Simulation summary

Calculations on LaAgSeSO$_8$ [P3m1] with PBEsol (remark: doubtful: two programs disagree under PBEsol) yield a hole mass (harmonic mean over directions) of 4.137 m_e. Calculations on Ir$_2$Sb$_2$TeS [P2$_1$] with MS2 yield a hole mass (harmonic mean over directions) of 0.321 m_e. With PBEsol, we obtain for MgHgZnCdS$_4$ [Pm] (remark: doubtful: it relaxed to a cell whose proportions differ from the given one's by over 8%) a hole mass (harmonic mean over directions) of 0.396 m_e and an energy of mixing from MgHgZn2S4 and MgHgCd2S4 in the R3m structure of -1.451 meV/atom. Calculations on Al$_5$GaS$_6$ [Cm] with rev-vdW-DF2 yield a hole mass (harmonic mean over directions) of 1.037 m_e and an energy of mixing from GaS and AlS in the C2/m structure of -2.873 meV/atom. Calculations on a 2D sheet of PdSeO$_3$ [C2/m] (layer number N = 1) with r2SCAN+rVV10 yield a hole mass (harmonic mean over directions) of 1.083 m_e. Calculations on AgAu3Hg4Se2S2 [P1] with PBEsol yield a hole mass (harmonic mean over directions) of 0.225 m_e and an energy of mixing from AgAu3Hg4S4 and AgAu3Hg4Se4 in the P-1 structure of 0.918 meV/atom. Calculations on Rb$_3$KNa$_2$Li$_2$Te$_4$ [Fmm2] with WC (remark: doubtful) yield a hole mass (harmonic mean over directions) of 0.941 m_e. With GAM, we obtain for a 2D sheet of Sn$_2$PtS$_6$ [C2/m] (layer number N = 1) a hole mass (harmonic mean over directions) of 0.580 m_e. Calculations on RbLi2BiCl6 [R-3] with r²SCAN yield a hole mass (harmonic mean over directions) of 3.725 m_e, a shear modulus (Hill average) of 7.65 GPa, a Young's modulus (Hill average) of 19.67 GPa, an elastic constant C11 of 32.68 GPa and an elastic constant C12 of 11.02 GPa. With TASK, we obtain for Al7BSb8 [Imm2] a hole mass (harmonic mean over directions) of 0.333 m_e. Calculations on Se3S [P1] with HSE03 yield a hole mass (harmonic mean over directions) of 0.784 m_e. Calculations on K$_3$Na$_3$AsP$_2$H$_3$ [R3] with mTASK yield a hole mass (harmonic mean over directions) of 1.379 m_e.